Relaxed structures from a DFT study of these cases:
- a regular Ge-Ge bond with added 2 H near the interface of nitrided GeO2 on Ge(001)
- a regular Ge-Ge bond near the interface of nitrided GeO2 on Ge(001)

They can include metastable forms and reference structures, such as a clean host or a free molecule. Learned potentials proposed many of the starting structures, and made any amorphous part.

A periodic cell (Ge125H6N8O56), relaxed in r2SCAN:
195
Lattice="11.3532 0 0 0 11.3532 0 0.4159 -0.037 28.0251" pbc="T T T"
O 5.59 5.54 0.219
O 0.029 6.162 0.195
Ge 4.473 10.052 0.71
Ge 1.238 0.986 0.846
Ge 6.898 6.623 0.798
Ge 10.7 10.638 0.934
Ge 4.409 4.427 0.976
Ge 1.434 7.007 0.986
Ge 9.721 3.716 1.102
Ge 7.086 1.214 1.224
H 6.064 0.021 1.312
H 8.629 2.726 1.605
Ge 5.918 8.533 2.066
Ge 0.27 2.777 2.246
Ge 8.627 5.619 2.214
Ge 0.199 8.708 2.208
Ge 2.997 11.315 2.238
Ge 8.884 0.065 2.371
Ge 5.769 2.888 2.367
Ge 2.924 5.694 2.399
Ge 10.091 7.145 3.542
Ge 4.448 7.192 3.628
Ge 7.374 9.875 3.594
Ge 4.365 1.408 3.7
Ge 1.585 4.197 3.741
Ge 7.257 4.274 3.749
Ge 10.195 1.494 3.813
Ge 1.645 9.93 3.752
Ge 0.131 5.687 5.031
Ge 5.881 11.308 5.007
Ge 5.829 5.729 5.089
Ge 3.053 8.515 5.139
Ge 8.701 8.473 5.086
Ge 0.215 -0.003 5.158
Ge 2.981 2.791 5.172
Ge 8.69 2.865 5.159
Ge 7.271 1.376 6.489
Ge 4.425 4.265 6.506
Ge 10.101 4.302 6.538
Ge 1.596 7.055 6.486
Ge 7.261 7.105 6.53
Ge 4.478 9.942 6.518
Ge 10.125 9.909 6.515
Ge 1.582 1.398 6.608
Ge 5.853 2.82 7.893
Ge 3.004 5.657 7.946
Ge 8.683 5.7 7.943
Ge 0.196 8.483 7.912
Ge 8.698 11.335 7.929
Ge 0.153 2.854 7.965
Ge 5.856 8.517 7.962
Ge 3.042 11.329 7.951
Ge 4.442 1.41 9.339
Ge 7.259 4.255 9.312
Ge 10.123 7.1 9.35
Ge 1.628 9.877 9.348
Ge 10.089 1.419 9.386
Ge 1.595 4.241 9.38
Ge 4.425 7.081 9.383
Ge 7.292 9.929 9.363
Ge 5.861 0 10.748
Ge 0.196 11.296 10.735
Ge 3.023 2.798 10.768
Ge 8.646 2.882 10.769
Ge 5.861 5.639 10.774
Ge 0.182 5.687 10.766
Ge 3.017 8.488 10.837
Ge 8.706 8.503 10.768
Ge 1.627 1.328 12.161
Ge 7.2 1.471 12.166
Ge 4.441 4.203 12.19
Ge 10.077 4.321 12.175
Ge 7.298 7.072 12.183
Ge 4.496 9.927 12.209
Ge 10.138 9.893 12.185
Ge 1.577 7.051 12.253
Ge 8.679 0.054 13.445
Ge 11.481 2.781 13.424
Ge 3.032 5.581 13.604
Ge 5.912 8.476 13.62
Ge 3.093 11.327 13.649
Ge 5.777 2.797 13.71
Ge 8.704 5.749 13.695
Ge 11.484 8.449 13.691
Ge 10.055 1.447 14.873
Ge 1.526 4.083 14.871
Ge 7.36 10.02 14.914
Ge 7.292 4.226 15.01
Ge 4.465 7.027 14.995
Ge 1.655 9.875 14.993
Ge 4.391 1.362 15.26
Ge 10.002 7.194 15.304
Ge 11.576 0.077 16.157
Ge 0.344 5.675 16.26
Ge 2.769 8.116 16.349
Ge 8.732 2.846 16.366
Ge 6.017 5.768 16.407
Ge 2.533 2.54 16.526
Ge 9.062 9.258 16.509
Ge 5.981 11.256 16.509
O 1.705 6.739 16.567
O 7.198 7.039 16.874
N 1.232 1.316 17.2
H 9.665 3.69 17.226
N 10.469 10.302 17.183
O 4.952 10.152 17.461
Ge 7.247 1.562 17.801
O 11.544 4.748 17.799
N 2.971 3.611 18.026
O 5.416 5.229 17.989
O 5.707 2.438 18.069
O 3.191 8.192 18.059
N 8.08 9.378 18.107
Ge 7.322 7.762 18.485
Ge 4.711 3.756 18.622
Ge 4.553 9.004 18.728
Ge 1.559 0.627 18.847
O 11.213 7.852 18.836
Ge 11.12 9.597 18.772
O 1.398 10.228 18.795
Ge 1.562 4.442 18.875
O 5.748 7.832 19.197
O 3.215 0.942 19.291
N 8.199 1.091 19.353
O 8.405 6.785 19.401
Ge 8.448 10.584 19.501
O 1.871 5.986 19.63
O 8.536 3.982 19.825
O 0.422 0.93 20.134
O 10.057 10.151 20.06
Ge 0.454 6.865 20.17
O 0.984 3.567 20.264
O 4.143 9.687 20.268
O 4.834 3.764 20.372
Ge 8.831 5.567 20.545
Ge 3.917 -0.001 20.597
O 7.254 10.005 20.624
Ge 8.462 2.413 20.662
O 5.417 0.842 20.843
O 10.538 5.838 20.836
Ge 11.645 2.295 21.201
Ge 5.404 2.494 21.446
O 1.063 7.906 21.422
O 9.943 2.373 21.622
O 7.115 2.642 21.809
O 2.888 0.065 21.99
O 7.881 5.685 22.016
Ge 7.347 9.965 22.366
O 1.232 2.211 22.692
O 8.195 8.447 22.681
O 4.211 2.535 22.752
O 8.467 11.246 22.883
Ge 2.804 1.489 23.007
O 5.628 7.369 22.965
H 5.971 10.084 22.965
Ge 7.343 6.982 23.06
Ge 1.421 7.473 23.07
O 1.566 5.69 23.192
O 2.966 8.156 23.54
O 11.442 8.282 23.894
Ge 4.392 7.364 24.203
Ge 8.59 0.105 24.625
O 3.005 0.823 24.609
O 4.075 5.677 24.58
Ge 2.409 5.152 24.668
O 7.55 6.571 24.721
O 6.872 0.134 25.074
O 9.335 1.601 25.15
O 2.508 3.484 25.191
Ge 11.002 9.379 25.184
O 9.341 9.966 25.211
O 0.461 10.946 25.178
O 4.819 8.216 25.676
Ge 2.039 -0.009 25.823
O 10.192 5.74 25.755
O 1.61 6.253 25.755
H 6.9 3.979 25.876
O 5.061 2.22 26.02
Ge 8.452 5.798 25.976
N 7.89 4.094 26.061
O 2.495 9.732 26.296
Ge 6.171 0.917 26.476
Ge 3.392 2.619 26.495
Ge 8.785 2.594 26.519
Ge 11.47 6.607 26.554
O 11.169 8.341 26.603
Ge 3.783 8.75 27.01
N 2.237 1.285 27.107
O 8.201 6.902 27.327
N 7.621 1.494 27.431
O 10.203 3.136 27.407
O 5.173 11.166 27.357
H 10.506 10.381 27.587
O 2.992 7.344 27.719
O 3.637 3.752 27.825

A periodic cell (Ge125H6N8O56, charge +1, net moment 1 μB), relaxed in r2SCAN:
195
Lattice="11.3532 0 0 0 11.3532 0 0.4159 -0.037 28.0251" pbc="T T T"
O 5.444 0.082 0.132
O 5.669 5.529 0.2
O 0.075 6.167 0.274
Ge 6.944 6.631 0.829
Ge 4.467 10.089 0.793
Ge 1.181 1.032 0.883
Ge 10.186 4.503 0.878
Ge 4.457 4.456 0.974
Ge 10.662 10.678 0.961
Ge 7.631 1.879 1.073
H 8.717 3.042 1.058
Ge 1.499 7.115 1.125
Ge 5.886 8.542 2.077
Ge 0.223 2.919 2.198
Ge 8.819 0.161 2.316
Ge 5.808 2.891 2.309
Ge 0.14 8.764 2.275
Ge 2.938 11.344 2.266
Ge 2.983 5.712 2.432
Ge 8.605 5.698 2.381
Ge 10.078 7.223 3.646
Ge 7.33 9.962 3.557
Ge 4.401 1.414 3.66
Ge 4.466 7.224 3.674
Ge 10.153 1.586 3.763
Ge 1.6 4.23 3.751
Ge 7.225 4.272 3.798
Ge 1.62 9.972 3.796
Ge 5.877 -0.003 5.025
Ge 0.198 0.097 5.138
Ge 3.03 2.831 5.146
Ge 0.151 5.729 5.058
Ge 5.837 5.775 5.13
Ge 8.679 8.603 5.105
Ge 8.689 2.904 5.192
Ge 3.047 8.555 5.162
Ge 7.268 1.414 6.513
Ge 4.431 4.305 6.527
Ge 1.6 7.099 6.514
Ge 7.273 7.176 6.538
Ge 4.474 9.984 6.534
Ge 10.123 10.007 6.527
Ge 1.603 1.458 6.589
Ge 10.108 4.348 6.552
Ge 5.852 2.86 7.912
Ge 8.693 5.758 7.947
Ge 0.188 8.544 7.91
Ge 3.035 0.023 7.954
Ge 8.69 0.037 7.96
Ge 0.168 2.898 7.965
Ge 3.003 5.694 7.964
Ge 5.852 8.559 7.977
Ge 4.437 1.449 9.35
Ge 7.265 4.305 9.314
Ge 10.099 1.469 9.394
Ge 1.594 4.28 9.394
Ge 4.426 7.118 9.395
Ge 10.127 7.152 9.358
Ge 1.626 9.922 9.353
Ge 7.288 9.967 9.377
Ge 0.193 11.335 10.742
Ge 5.852 0.033 10.756
Ge 3.018 2.836 10.779
Ge 8.65 2.929 10.771
Ge 0.184 5.729 10.774
Ge 5.86 5.675 10.78
Ge 3.013 8.525 10.84
Ge 8.7 8.541 10.778
Ge 1.621 1.364 12.168
Ge 7.201 1.506 12.159
Ge 4.439 4.24 12.196
Ge 10.076 4.36 12.182
Ge 7.294 7.105 12.189
Ge 10.134 9.929 12.187
Ge 4.49 9.959 12.217
Ge 1.584 7.083 12.264
Ge 8.675 0.089 13.444
Ge 11.473 2.812 13.431
Ge 3.043 5.616 13.625
Ge 5.906 8.505 13.626
Ge 3.081 0.001 13.651
Ge 5.77 2.82 13.7
Ge 8.695 5.776 13.697
Ge 11.476 8.475 13.685
Ge 10.047 1.475 14.882
Ge 1.527 4.105 14.874
Ge 7.365 10.041 14.908
Ge 7.282 4.243 14.998
Ge 4.479 7.061 15.027
Ge 1.641 9.899 14.985
Ge 4.388 1.386 15.253
Ge 10.003 7.208 15.297
Ge 11.562 0.09 16.16
Ge 0.34 5.689 16.264
Ge 2.749 8.145 16.343
Ge 8.72 2.877 16.367
Ge 6.033 5.771 16.424
Ge 2.523 2.551 16.522
Ge 9.065 9.257 16.496
Ge 5.98 11.281 16.493
O 1.69 6.766 16.573
O 7.295 6.947 16.931
N 1.226 1.325 17.196
H 9.645 3.729 17.227
N 10.455 10.316 17.191
O 4.935 10.209 17.463
Ge 7.23 1.587 17.791
O 11.533 4.769 17.809
N 2.954 3.62 18.023
O 5.414 5.213 17.99
O 5.676 2.418 18.107
O 3.135 8.272 18.054
N 8.082 9.359 18.085
Ge 7.321 7.757 18.505
Ge 4.689 3.755 18.625
Ge 4.534 9.037 18.703
Ge 11.083 9.625 18.797
O 1.36 10.255 18.845
Ge 1.528 0.653 18.852
Ge 1.554 4.456 18.877
O 11.191 7.88 18.882
O 5.698 7.816 19.103
O 3.179 0.968 19.318
N 8.169 1.103 19.346
Ge 8.402 10.594 19.468
O 1.881 6.004 19.621
O 8.315 6.866 19.597
O 8.518 3.999 19.811
O 0.362 0.977 20.109
O 9.996 10.17 20.075
Ge 0.465 6.873 20.177
O 1.01 3.593 20.293
O 4.133 9.69 20.264
O 4.786 3.77 20.378
O 7.111 9.995 20.476
Ge 3.882 -0.002 20.599
Ge 8.847 5.554 20.577
Ge 8.427 2.427 20.651
O 10.561 5.821 20.821
O 5.377 0.836 20.887
Ge 11.606 2.329 21.192
Ge 5.367 2.502 21.444
O 1.092 7.861 21.473
O 9.905 2.403 21.619
O 7.079 2.664 21.793
O 2.847 0.058 21.995
O 8.021 5.575 22.136
Ge 7.108 9.828 22.204
O 8.105 8.403 22.476
O 1.18 2.211 22.697
O 4.17 2.549 22.757
H 5.713 9.827 22.773
O 8.114 11.133 22.836
Ge 2.762 1.5 22.982
Ge 7.446 6.921 23.081
O 5.705 7.169 23.056
Ge 1.49 7.423 23.1
O 1.568 5.649 23.334
O 3.062 8.059 23.549
O 11.545 8.23 23.981
Ge 4.459 7.266 24.264
Ge 8.407 11.253 24.544
O 2.94 0.868 24.602
O 9.102 1.493 24.73
O 4.135 5.588 24.673
Ge 2.46 5.118 24.774
O 7.871 6.826 24.758
O 9.336 9.858 25.101
Ge 11.015 9.366 25.194
O 2.488 3.448 25.296
O 0.41 10.96 25.269
O 6.813 11.177 25.34
O 4.88 8.138 25.732
Ge 2.023 0.006 25.816
H 7.06 4.027 25.783
N 8.069 4.131 25.808
O 10.361 5.691 25.818
O 1.776 6.24 25.934
Ge 8.607 5.835 25.962
O 5.054 1.974 26.144
Ge 8.889 2.549 26.116
H 11.195 2.637 26.124
O 2.593 9.748 26.141
Ge 3.429 2.561 26.555
Ge 11.583 6.65 26.582
O 11.22 8.36 26.65
Ge 6.316 0.853 26.674
O 10.511 2.724 26.802
Ge 3.851 8.848 26.98
N 2.252 1.246 27.148
N 7.825 1.649 27.279
O 8.362 6.81 27.405
H 10.51 10.38 27.604
O 3.703 3.76 27.814
O 3.021 7.567 27.869

A periodic cell (Ge125H6N8O56, charge +2), relaxed in r2SCAN:
195
Lattice="11.3532 0 0 0 11.3532 0 0.4159 -0.037 28.0251" pbc="T T T"
O 5.46 0.114 0.152
O 5.694 5.542 0.221
O 0.111 6.265 0.238
Ge 10.089 4.405 0.635
Ge 4.493 10.1 0.782
Ge 1.18 1.079 0.9
Ge 7.013 6.593 0.855
Ge 7.641 1.87 1.039
H 8.753 3.019 0.994
Ge 4.47 4.475 0.975
Ge 10.679 10.684 0.969
Ge 1.508 7.134 1.095
Ge 5.909 8.531 2.08
Ge 0.142 2.979 2.17
Ge 2.945 0.001 2.264
Ge 8.828 0.163 2.322
Ge 5.836 2.908 2.309
Ge 0.15 8.766 2.287
Ge 8.709 5.601 2.362
Ge 2.972 5.722 2.428
Ge 4.411 1.428 3.642
Ge 10.055 7.219 3.622
Ge 7.331 9.968 3.55
Ge 1.578 4.223 3.715
Ge 4.461 7.229 3.661
Ge 10.166 1.598 3.751
Ge 7.234 4.313 3.789
Ge 1.622 9.988 3.791
Ge 5.882 0.009 5.03
Ge 0.149 5.742 5.049
Ge 0.186 0.1 5.147
Ge 3.025 2.845 5.131
Ge 5.82 5.777 5.141
Ge 8.687 8.61 5.106
Ge 8.688 2.913 5.188
Ge 3.045 8.565 5.165
Ge 7.274 1.426 6.504
Ge 4.417 4.31 6.523
Ge 10.112 4.353 6.539
Ge 1.596 7.104 6.503
Ge 7.271 7.182 6.524
Ge 4.478 9.989 6.525
Ge 10.118 10.009 6.527
Ge 1.606 1.464 6.573
Ge 5.848 2.866 7.92
Ge 0.185 8.545 7.923
Ge 3.035 0.027 7.959
Ge 8.688 0.045 7.973
Ge 0.169 2.902 7.97
Ge 2.994 5.7 7.974
Ge 8.689 5.76 7.953
Ge 5.856 8.564 7.987
Ge 4.439 1.453 9.348
Ge 7.261 4.306 9.311
Ge 1.625 9.927 9.349
Ge 10.096 1.476 9.39
Ge 1.59 4.285 9.394
Ge 4.426 7.12 9.387
Ge 10.121 7.152 9.358
Ge 7.287 9.974 9.379
Ge 0.192 -0.012 10.757
Ge 5.849 0.037 10.781
Ge 3.015 2.84 10.793
Ge 8.646 2.93 10.793
Ge 0.172 5.726 10.795
Ge 5.857 5.678 10.799
Ge 8.699 8.545 10.797
Ge 3.012 8.527 10.851
Ge 1.622 1.369 12.174
Ge 7.197 1.51 12.174
Ge 4.447 4.23 12.202
Ge 10.063 4.362 12.193
Ge 7.291 7.106 12.195
Ge 10.138 9.933 12.194
Ge 4.485 9.955 12.221
Ge 1.585 7.082 12.26
Ge 8.678 0.084 13.48
Ge 11.473 2.818 13.462
Ge 3.04 5.613 13.645
Ge 3.078 0.003 13.671
Ge 5.768 2.818 13.739
Ge 8.682 5.773 13.722
Ge 5.897 8.501 13.653
Ge 11.481 8.472 13.708
Ge 10.041 1.487 14.903
Ge 1.54 4.104 14.891
Ge 7.35 10.039 14.923
Ge 7.28 4.242 15.024
Ge 4.47 7.053 15.038
Ge 1.642 9.902 14.995
Ge 4.387 1.374 15.271
Ge 9.996 7.207 15.294
Ge 11.561 0.094 16.196
Ge 0.333 5.683 16.296
Ge 8.712 2.873 16.407
Ge 2.747 8.154 16.385
Ge 6.03 5.779 16.458
Ge 9.061 9.266 16.53
Ge 5.978 11.266 16.537
Ge 2.521 2.547 16.561
O 1.643 6.809 16.571
O 7.269 6.981 16.935
N 1.229 1.319 17.223
N 10.46 10.309 17.207
H 9.641 3.726 17.261
O 4.933 10.155 17.453
Ge 7.225 1.58 17.836
O 11.538 4.748 17.821
N 2.956 3.625 18.041
O 5.412 5.222 18.015
O 5.67 2.431 18.074
O 3.137 8.25 18.09
N 8.084 9.361 18.11
Ge 7.319 7.759 18.532
Ge 4.693 3.756 18.647
Ge 4.534 9.026 18.742
Ge 11.078 9.62 18.829
O 1.354 10.251 18.848
Ge 1.528 0.647 18.889
Ge 1.554 4.448 18.909
O 11.185 7.877 18.892
O 5.696 7.803 19.134
O 3.19 0.953 19.313
N 8.163 1.097 19.381
Ge 8.39 10.589 19.508
O 1.877 6.005 19.621
O 8.335 6.835 19.568
O 8.525 3.984 19.825
O 0.364 0.968 20.142
O 9.99 10.171 20.101
Ge 0.465 6.874 20.196
O 1.026 3.569 20.311
O 4.128 9.7 20.286
O 4.807 3.768 20.391
O 7.08 9.965 20.469
Ge 3.889 0.011 20.621
Ge 8.852 5.543 20.589
Ge 8.431 2.427 20.688
O 10.569 5.803 20.816
O 5.386 0.849 20.886
Ge 11.611 2.321 21.23
Ge 5.378 2.506 21.475
O 1.098 7.875 21.467
O 9.911 2.396 21.646
O 7.086 2.669 21.825
O 2.844 0.085 22.004
O 8.025 5.562 22.14
Ge 7.061 9.783 22.202
O 8.091 8.381 22.465
O 1.183 2.216 22.73
O 4.177 2.562 22.773
H 5.66 9.776 22.753
O 8.043 11.109 22.812
Ge 2.771 1.516 23.014
O 5.702 7.161 23.031
Ge 7.439 6.902 23.093
Ge 1.499 7.46 23.107
O 1.562 5.683 23.331
O 3.082 8.086 23.523
O 11.569 8.338 23.938
Ge 4.463 7.273 24.247
Ge 8.346 11.252 24.518
O 2.97 0.873 24.621
O 8.967 1.52 24.64
O 4.137 5.598 24.651
Ge 2.458 5.144 24.773
O 7.826 6.806 24.774
O 9.34 9.907 25.077
Ge 11.023 9.433 25.178
O 2.515 3.469 25.286
O 0.418 11.033 25.302
O 6.77 11.146 25.349
O 10.393 5.811 25.731
O 4.896 8.154 25.707
Ge 2.05 0.024 25.844
H 11.083 1.989 25.928
H 7.115 4.054 25.895
N 8.125 4.15 25.859
O 1.81 6.32 25.901
Ge 8.651 5.862 25.967
Ge 8.916 2.541 26.071
O 2.601 9.758 26.145
O 5.065 2.001 26.16
Ge 3.437 2.592 26.56
O 10.609 2.558 26.552
Ge 11.614 6.719 26.562
O 11.249 8.432 26.624
Ge 6.316 0.861 26.668
Ge 3.882 8.864 26.961
N 2.287 1.26 27.173
N 7.842 1.641 27.249
O 8.383 6.834 27.411
H 10.498 10.381 27.626
O 3.715 3.794 27.815
O 3.089 7.597 27.898

A periodic cell (Ge125H6N8O56), relaxed in r2SCAN:
195
Lattice="11.3532 0 0 0 11.3532 0 0.4159 -0.037 28.0251" pbc="T T T"
O 5.452 0.116 0.16
O 5.703 5.543 0.227
O 0.12 6.276 0.251
Ge 10.057 4.368 0.673
Ge 4.488 10.101 0.811
Ge 1.178 1.079 0.918
Ge 7.014 6.6 0.882
H 8.751 3.006 1.004
Ge 4.479 4.481 0.995
Ge 10.686 10.685 0.987
Ge 7.631 1.857 1.064
Ge 1.514 7.146 1.112
Ge 5.913 8.531 2.085
Ge 0.138 2.971 2.181
Ge 2.938 0.002 2.277
Ge 8.833 0.161 2.335
Ge 5.833 2.911 2.322
Ge 0.159 8.767 2.3
Ge 8.701 5.597 2.37
Ge 2.973 5.725 2.433
Ge 10.061 7.213 3.637
Ge 7.33 9.967 3.571
Ge 4.41 1.427 3.662
Ge 1.575 4.222 3.725
Ge 4.463 7.23 3.678
Ge 10.167 1.596 3.775
Ge 7.232 4.31 3.814
Ge 1.621 9.988 3.816
Ge 5.88 0.007 5.032
Ge 0.151 5.737 5.049
Ge 3.021 2.847 5.133
Ge 5.822 5.775 5.143
Ge 8.691 8.601 5.105
Ge 0.189 0.1 5.154
Ge 8.683 2.91 5.194
Ge 3.047 8.56 5.17
Ge 7.269 1.423 6.52
Ge 4.416 4.311 6.534
Ge 10.11 4.353 6.548
Ge 1.594 7.099 6.515
Ge 7.27 7.182 6.537
Ge 4.475 9.99 6.538
Ge 10.117 10.007 6.538
Ge 1.603 1.466 6.587
Ge 5.846 2.865 7.913
Ge 8.691 5.761 7.945
Ge 0.185 8.542 7.915
Ge 3.032 0.029 7.954
Ge 8.688 0.041 7.967
Ge 0.167 2.904 7.966
Ge 2.993 5.698 7.971
Ge 5.853 8.562 7.979
Ge 7.262 4.307 9.313
Ge 4.434 1.452 9.353
Ge 10.096 1.474 9.395
Ge 1.587 4.284 9.401
Ge 4.423 7.122 9.395
Ge 10.124 7.151 9.362
Ge 1.623 9.925 9.352
Ge 7.285 9.971 9.382
Ge 0.189 11.337 10.742
Ge 5.847 0.034 10.76
Ge 3.012 2.838 10.782
Ge 8.646 2.932 10.773
Ge 0.175 5.728 10.783
Ge 5.857 5.677 10.779
Ge 3.01 8.527 10.841
Ge 8.696 8.541 10.78
Ge 1.616 1.364 12.17
Ge 7.197 1.506 12.161
Ge 4.437 4.242 12.195
Ge 10.069 4.359 12.189
Ge 7.29 7.104 12.191
Ge 10.131 9.93 12.188
Ge 4.485 9.959 12.22
Ge 1.582 7.085 12.264
Ge 8.672 0.088 13.447
Ge 11.468 2.811 13.435
Ge 3.041 5.617 13.626
Ge 5.901 8.504 13.627
Ge 3.075 0 13.653
Ge 5.765 2.819 13.701
Ge 8.688 5.774 13.7
Ge 11.471 8.474 13.685
Ge 10.043 1.472 14.886
Ge 1.527 4.102 14.874
Ge 7.363 10.037 14.91
Ge 7.277 4.239 15.001
Ge 4.477 7.06 15.032
Ge 1.635 9.896 14.987
Ge 4.384 1.384 15.252
Ge 10.002 7.204 15.296
Ge 11.556 0.084 16.163
Ge 0.338 5.685 16.263
Ge 2.743 8.142 16.344
Ge 8.714 2.873 16.372
Ge 6.03 5.766 16.427
Ge 2.519 2.545 16.523
Ge 9.062 9.248 16.496
Ge 5.978 11.279 16.49
O 1.685 6.762 16.584
O 7.301 6.929 16.942
N 1.221 1.319 17.2
H 9.636 3.727 17.234
N 10.449 10.311 17.196
O 4.932 10.213 17.468
Ge 7.227 1.579 17.795
O 11.529 4.759 17.805
N 2.948 3.612 18.025
O 5.407 5.205 17.991
O 5.672 2.41 18.109
O 3.125 8.279 18.055
N 8.082 9.346 18.087
Ge 7.316 7.748 18.511
Ge 4.684 3.747 18.626
Ge 4.528 9.038 18.703
Ge 11.075 9.618 18.801
Ge 1.521 0.647 18.855
Ge 1.548 4.449 18.876
O 11.183 7.873 18.886
O 1.351 10.249 18.85
O 5.684 7.806 19.088
O 3.172 0.961 19.321
N 8.16 1.091 19.353
Ge 8.391 10.581 19.472
O 1.878 5.997 19.616
O 8.292 6.859 19.62
O 8.52 3.992 19.818
O 0.356 0.971 20.112
O 9.987 10.163 20.08
Ge 0.468 6.87 20.183
O 1.002 3.585 20.291
O 4.126 9.687 20.265
O 4.783 3.764 20.377
O 7.095 9.959 20.459
Ge 3.875 -0.005 20.605
Ge 8.846 5.547 20.591
Ge 8.423 2.42 20.655
O 10.561 5.815 20.816
O 5.373 0.83 20.883
Ge 11.603 2.322 21.197
Ge 5.364 2.495 21.445
O 1.103 7.862 21.463
O 9.902 2.39 21.621
O 7.074 2.662 21.791
O 2.842 0.06 22.001
O 8.038 5.557 22.157
Ge 7.068 9.779 22.189
O 8.096 8.38 22.482
O 1.177 2.206 22.698
H 5.663 9.762 22.729
O 4.167 2.548 22.752
O 8.032 11.108 22.819
Ge 2.761 1.501 22.995
O 5.709 7.153 23.046
Ge 7.447 6.898 23.107
Ge 1.501 7.458 23.105
O 1.566 5.681 23.333
O 3.088 8.08 23.517
O 11.58 8.363 23.923
Ge 4.466 7.276 24.259
Ge 8.334 11.249 24.525
O 2.951 0.875 24.609
O 8.942 1.521 24.647
O 4.136 5.601 24.659
Ge 2.456 5.144 24.781
O 7.833 6.801 24.787
O 9.343 9.909 25.072
Ge 11.027 9.436 25.181
O 2.517 3.472 25.294
O 0.417 11.038 25.315
O 6.766 11.135 25.365
O 10.394 5.819 25.74
O 4.895 8.162 25.714
Ge 2.054 0.03 25.852
H 11.051 1.914 25.917
H 7.12 4.056 25.938
N 8.128 4.15 25.867
O 1.802 6.329 25.892
Ge 8.654 5.863 25.994
Ge 8.914 2.538 26.087
O 2.613 9.763 26.131
O 5.06 1.99 26.151
O 10.619 2.535 26.522
Ge 3.44 2.596 26.574
Ge 11.615 6.716 26.587
O 11.25 8.432 26.619
Ge 6.313 0.861 26.682
Ge 3.883 8.874 26.978
N 2.296 1.26 27.181
N 7.839 1.641 27.262
O 8.382 6.843 27.426
H 10.514 10.38 27.639
O 3.731 3.803 27.815
O 3.076 7.597 27.884
